Computed values

* tetragonal Pd5AgP (P4/mmm): r2SCAN density of states within about 0.4 eV of the Fermi energy 0.471 states/eV per atom
* rhombohedral Zr7CrN8 (R-3m), neutral antisite chromium on the zirconium sublattice (site 1 of 4), 48-atom host supercell: r2SCAN+rVV10 density of states within about 0.4 eV of the Fermi energy 0.321 states/eV per atom, spin polarization near E_F -3.56 %, net μ_spin per cell 9.509 Bohr magnetons, maximum local spin moment 2.486 Bohr magnetons
* rhombohedral V3Mo4 (R-3), iron on the molybdenum site (next to 2 Mo and 6 V), 1 out of 16: LDA density of states within about 0.4 eV of the Fermi energy 0.699 states/eV per atom
* tetragonal Sc2AgGa (P4/mmm), neutral gallium vacancy defect, 32-atom host supercell: r2SCAN density of states within about 0.4 eV of the Fermi energy 0.736 states/eV per atom
* orthorhombic Zr2PtSi2Ge (Pmn21): r2SCAN+SOC density of states within about 0.4 eV of the Fermi energy 0.330 states/eV per atom
* cubic MgLaNi4 (F-43m), zinc on the magnesium site, 1 out of 4: r2SCAN density of states within about 0.4 eV of the Fermi energy 0.800 states/eV per atom
* CaGeN (P4/nmm), neutral Ge-on-Ca antisite, 24-atom cell: PBEsol density of states within about 0.4 eV of the Fermi energy 0.164 states/eV per atom
* tetragonal Y3AgGa12 (P4/mmm): PBEsol density of states within about 0.4 eV of the Fermi energy 0.338 states/eV per atom
* rhombohedral In6Al7 (R-3m), neutral aluminum vacancy defect (12-fold site), 26-atom host supercell: r2SCAN+SOC density of states within about 0.4 eV of the Fermi energy 0.390 states/eV per atom
* Mg3Y3PdAuCu (P3), neutral Y vacancy, 27-atom cell: PBEsol (remark: doubtful: the average over energy may be far from the value at the Fermi level itself, and can even change the other way) density of states within about 0.4 eV of the Fermi energy 0.742 states/eV per atom
* CaY3Ag4 (P4/mmm), neutral Ca vacancy, 32-atom cell: r2SCAN+SOC density of states within about 0.4 eV of the Fermi energy 0.717 states/eV per atom
* hexagonal Ta2CN (P-6m2), oxygen on the nitrogen site (site 2 of 2), x_O = 25%: HSEsol density of states within about 0.4 eV of the Fermi energy 0.306 states/eV per atom
* rhombohedral Sc2Co3Pt (R-3m), zinc on the cobalt site, x_Zn = 8.33%: PBEsol density of states within about 0.4 eV of the Fermi energy 0.998 states/eV per atom, spin polarization near E_F -30.98 %, net μ_spin per cell 8.866 Bohr magnetons, maximum local spin moment 1.093 Bohr magnetons
* monoclinic La2Pt8P (Cm), neutral antisite lanthanum on the platinum sublattice (site 2 of 5), 33-atom host supercell: SCAN+rVV10 density of states within about 0.4 eV of the Fermi energy 0.473 states/eV per atom
* tetragonal Sr2CoO2Cl2 (I4/mmm), aluminum on the cobalt site, 1 out of 5: r2SCAN density of states within about 0.4 eV of the Fermi energy 0.097 states/eV per atom, spin polarization near E_F -86.88 %, net μ_spin per cell 11 Bohr magnetons, maximum local spin moment 2.386 Bohr magnetons
* rhombohedral Ti2PdN (R-3m), neutral antisite titanium on the palladium sublattice, 28-atom host supercell: r2SCAN+SOC (remark: doubtful: the average over energy may be far from the value at the Fermi level itself, and can even change the other way) density of states within about 0.4 eV of the Fermi energy 0.649 states/eV per atom
* triclinic Mo3VSe4Te4 (P1): r2SCAN+rVV10 density of states within about 0.4 eV of the Fermi energy 0.377 states/eV per atom, spin polarization near E_F -10.27 %, maximum local spin moment 0.912 Bohr magnetons
* tetragonal Ti2Ge (I4/mcm), indium on the germanium site, 1 out of 8: HSE06 density of states within about 0.4 eV of the Fermi energy 0.403 states/eV per atom
* orthorhombic HfPd (Cmcm): HSE12s density of states within about 0.4 eV of the Fermi energy 0.511 states/eV per atom
* cubic Pt7Cu (Fm-3m): MS1 density of states within about 0.4 eV of the Fermi energy 1.144 states/eV per atom
* tetragonal Hf4Zr3C2N5 (I4mm), oxygen on the carbon site (next to 6 Hf), x_O = 25%: PBEsol density of states within about 0.4 eV of the Fermi energy 0.293 states/eV per atom
* rhombohedral Bi4As3 (R-3m), neutral arsenic self-interstitial, 28-atom host supercell: HISS density of states within about 0.4 eV of the Fermi energy 0.436 states/eV per atom
* Ta4W3Ir (Pmmm): r2SCAN density of states within about 0.4 eV of the Fermi energy 0.490 states/eV per atom
* tetragonal WPd2Ag (P4/mmm), gold on the silver site, x_Au = 12.5%: HSE06 density of states within about 0.4 eV of the Fermi energy 0.415 states/eV per atom